DFT results

crystal  symmetry  case  method  remark  result
pseudomorphic Al on Mo(110)  -  -  PBEsol  the same calculation in r2SCAN+rVV10 missed its lab check on wetting; a layer relaxed to another structure in this method  formation energy per atom of monolayer 3 relative to the unstrained bulk metal 0.06 eV
gaseous Cu(NH3)  -  name: amminecopper  binary-encounter-Bethe (BEB) theory on Hartree-Fock orbitals with an ωB97M-V threshold  not checked against measurements; Hartree-Fock's electronic state may differ from DFT's  σ_ion (total, electron impact, 8 eV) 1.01 Å²; σ_ion (total, electron impact, 10 eV) 1.72 Å²; σ_ion (total, electron impact, 12 eV) 2.23 Å²; σ_ion (total, electron impact, 15 eV) 2.99 Å²; σ_ion (total, electron impact, 20 eV) 4.04 Å²; σ_ion (total, electron impact, 30 eV) 5.53 Å²
ZnInGaO4  R3m  Cd on Ga's site, with the pure elements as reservoirs  r2SCAN with HSE06 band edges  not converged with the cell's size; not checked against measurements  formation energy with the Fermi level at midgap 3.71 eV; stable charge state q at midgap EF -1 e
electron-impact dissociative attachment of NbCl₂ gas forming NbCl and Cl⁻  -  -  PBE0-D3(BJ)//ωB97X-D3(BJ)  not checked against measurements  thermochemical reaction threshold ΔE(0 K) 1.43 eV
freestanding ZrO₂ membrane with (100) faces and 6 cation layers, derived from the polar oIII polymorph (Pca2_1)  -  polar axis c, with 1 × (O replaced by 2 F) on each face per 26 Å² cell  r2SCAN+rVV10  not checked against measurements  effective coordination number (ECoN) of cation layer 1, counted from the surface (average of the two surfaces) 6.0; effective coordination number (ECoN) of cation layer 2, counted from the surface (average of the two surfaces) 6.6; effective coordination number (ECoN) of cation layer 3, counted from the surface (average of the two surfaces) 6.7
CO/wz-ZnO(101̄0) (clean)  -  coverage 0.75 per nm², intact  HSE06-D3//r2SCAN+rVV10  -  binding energy to the surface (negative if bound) -0.55 eV
gas-phase dissociative electron attachment e⁻ + In(NMe2) → In⁻ + NMe2  -  -  CCSD(T)//ωB97X-D3(BJ)  not checked against measurements; an atom's spin-orbit lowering may be too small  thermochemical reaction threshold ΔE(0 K) 2.23 eV
gas-phase reaction Ta(SiH3)F4 → Ta(SiH3)F3 + F  -  -  ωB97M-V//PBE0-D3(BJ)  -  bond dissociation enthalpy at 298 K 572.5 kJ mol⁻¹; Gibbs free energy of reaction at 298 K and 1 bar 526 kJ mol⁻¹; Gibbs free energy of reaction at 500 K and 1 bar 494 kJ mol⁻¹; Gibbs free energy of reaction at 700 K and 1 bar 462 kJ mol⁻¹
ZB gallium monoarsenide  -  vacant arsenic site, charge +2, spin 1/2, about C3v symmetry, nucleus: As with 4 Ga at 2.45 to 2.46 Å, 6.02 Å from the atom with the most spin, mean of 3 alike  DD-PBE0 on HSE06 geometries  this charge is never the stable one; the isotropic part lacks core polarization  A_iso(⁷⁵As) 8.37 MHz; ⁷⁵As dipolar hyperfine coupling A_dip (A∥ = A_iso + 2A_dip) 3.08 MHz
bare W(110) surface  -  reaction WCl4* → WCl3* + Cl* (further dissociation; following WCl5 → WCl4* + Cl*; the grafted W is bonded to four W of the surface), 1.13 nm² cell  r2SCAN+rVV10  not checked against measurements  reaction energy for forming the product at the most favourable site found 0.07 eV
Ru(0001) with 1 ML of H in fcc sites  -  surface Ru atom (bonded to 3 H and 9 Ru, and to S of the adsorbate; 0.1 Å above the adsorbate-free surface's top heavy atom; one of 3 alike) beside adsorbed atomic S, coverage 0.99 per nm²  r2SCAN ΔSCF on r2SCAN+rVV10 geometries  -  Ru 3d5/2 XPS peak position on a Fermi-referenced binding-energy scale calibrated with one measured line 279.93 eV; Ru 3d5/2 core-level shift with respect to the substrate line -0.06 eV; initial-state term of ΔEB(Ru 3d5/2) relative to the substrate line -0.07 eV; final-state term of ΔEB(Ru 3d5/2) relative to the substrate peak 0.01 eV
the gas-phase dissociative ionization e⁻ + VCl3I → VCl2I⁺ + Cl + 2 e⁻  -  -  CCSD(T)//ωB97X-D3(BJ)  not checked against measurements; some of this molecule's thresholds have a large triples correction  thermochemical reaction threshold ΔE(0 K) 11.96 eV
4-formula-unit SrTiO₃ perovskite supercell with 1 Hf substituted for Ti  -  (001) film clamped to the lattice of SrMoO3, space group P1, pseudocubic axes a ≤ b  PBEsol on r2SCAN+rVV10 geometries  this method missed its lab check; for one orientation of the dopants  optical dielectric constant ε_opt (E ∥ a) 5.50; optical dielectric constant along the b axis 5.50; high-frequency relative permittivity parallel to the c axis 5.49
rutile GeO2  P42/mnm  Cu on Ge's site, charge -1, spin 1, about D2h symmetry, nucleus: Ge with 6 O at 1.84 to 1.92 Å, 2.85 Å from the atom with the most spin, mean of 2 alike  r2SCAN on HSE06 geometries  the isotropic part lacks core polarization  isotropic ⁷³Ge hyperfine constant 4.76 MHz; anisotropic ⁷³Ge hyperfine coupling constant b (A∥ = a + 2b) 0.07 MHz
gaseous MgCpBr  -  name: bromo(cyclopentadienyl)magnesium  r2SCAN-D4//ωB97X-D3(BJ)  not checked against measurements  vertical ionization energy 8.86 eV; first adiabatic ionization energy 8.64 eV; electron affinity E(optimized neutral) − E(optimized anion) 0.46 eV; VDE of the anion 1.30 eV
isolated neutral Al–Bi diatomic system  -  lowest electronic state found, relative to the separate atoms  scalar-relativistic LDA  not checked against measurements; lacks spin-orbit coupling, which matters here  E_int at R = 1 Å 133.6 eV; E_int at R = 1.1 Å 85.93 eV; E_int at R = 1.2 Å 56.22 eV; E_int at R = 1.3 Å 37.09 eV; E_int at R = 1.4 Å 24.39 eV; E_int at R = 1.5 Å 15.74 eV
Ag single atom on defective free-standing 1H-MoSe₂ monolayer with a four-atom vacancy (1 Mo + 3 neighbouring Se) cut from the upper side  -  -  rev-vdW-DF2 on r2SCAN+rVV10 geometries  not checked against measurements; leaving the opening costs more  penetration barrier from above, relative to the landing site 0.23 eV; bottom-to-top penetration barrier (Eb) from the as-landed adsorbed state 0.13 eV; energy barrier for passing through the monolayer from its lowest-energy site 0.24 eV
shorted capacitor of wurtzite Al0.67Sc0.33N (0001) on Ti-ended TiN(111) and under Ru(0001)  -  8 cation planes thick, ordered alloy with zigzag chains of the rarer cation, rock-salt TiN and hcp Ru strained to fit the film, abrupt single-domain model, at the top electrode  PBEsol with a finer k-mesh on r2SCAN+rVV10 geometries  the same calculation in r2SCAN+rVV10 missed its lab check; the bottom electrode is strained by up to 5.6%; includes any change in the interface's bonding  electron barrier change ΔΦn upon polarization switching (away from the electrode minus toward it) -0.04 eV
substitution of Ti by Si at the coherent interface formed by C54 TiSi₂(001) and the O-terminated (0001) surface of α-quartz SiO₂  -  one antisite atom per 0.59 nm², matched at 1:1 surface cells, rotated by 0.1°, SiO2 strained by -2.9% and -3.4%, with a the shortest axis and c the longest  RPBE  the same calculation in r2SCAN missed its lab check; an idealized interface, with no sites tried inside the SiO2; the conductor would break within itself first; the fracture surfaces are metastable; the bare oxygen-rich face may have a lower form  negative of the Rice–Wang embrittling potency for an antisite atom on the TiSi₂ fracture surface -1.41 eV
low-density a-SiO₂  -  one HF molecule, at one cell's bottleneck, centred 2.9 Å from the nearest atom of the undisturbed glass, closest contact H to O 2.25 Å  r2SCAN+rVV10  the glass is a bond-switching model; a lower path may be missing  jump length across the barrier 1.1 angstrom; maximum net displacement of a glass atom in the jump over the barrier 0.2 angstrom; saddle-point energy of that single hop relative to its higher-energy endpoint (lower-precision settings) 0.09 eV; single-jump Ea from the more stable side (coarser settings) 0.09 eV
monoclinic P21/c HfO₂ with 3.12% anion-site N doping and 1.56% of O sites vacant for charge compensation  -  clamped to the polar phase's (111) plane at 0% biaxial strain, in its own lowest orientation, Hf32O61N2 cell  PBEsol  not checked against measurements; the monoclinic phase is strongly distorted  ⟨ε^S⟩, static relative permittivity 24.5; static out-of-plane κ at fixed strain, long axis ≈55° and twofold axis ≈55° from the film normal, normal within its acute angle 22.3; average ion-clamped dielectric constant ε∞ 5.03; lowest principal low-frequency permittivity at constant strain, electronic plus ionic 16.4; intermediate principal clamped static permittivity ε^S 23.8; largest eigenvalue of the static dielectric tensor at fixed strain 33.2
attack of H₃PO₄(aq) that breaks the Si–N bond of Si(NH₂)₂F-NHSiH₃ (a cluster representing silicon nitride)  -  no further explicit waters, etchant at 1 mol/L, associative path  PBE0-D3(BJ)/SMD//B3LYP-D4  this method missed its lab check  Gibbs free energy change from the separated reactants to the product complex at 25 °C -69.8 kJ mol⁻¹
gas-phase reaction HCl + cyclo[CH2SiH2CH2SiH2] → CH3SiH2CH2SiH2Cl  -  second reactant: a molecular model of a carbosilane ring of two Si; surface modeled: a low-k organosilicate  transition-state theory with Eckart tunneling on ωB97M-V//ωB97X-D3(BJ)  not checked against measurements  base-10 logarithm of the limiting high-pressure rate constant k∞ in cm³ molecule⁻¹ s⁻¹ at 100 °C -28.7; base-10 logarithm of the limiting high-pressure rate constant k∞ in cm³ molecule⁻¹ s⁻¹ at 200 °C -25.3; base-10 logarithm of the limiting high-pressure rate constant k∞ in cm³ molecule⁻¹ s⁻¹ at 300 °C -23.0; base-10 logarithm of the limiting high-pressure rate constant k∞ in cm³ molecule⁻¹ s⁻¹ at 400 °C -21.4
nitrided SiO2 on Si(001)  -  N atom (bonded to 1 H at 1.01 Å and 2 Si at 1.70 to 1.71 Å; 1.9 Å into the amorphous SiO2 from the interface) in a stack  PBEsol ΔSCF on HSE06 geometries  atoms' shifts narrowly missed their lab check; one small model of the interface  XPS binding energy of N 1s from the silicon valence-band edge, calibrated to a single measured peak 398.25 eV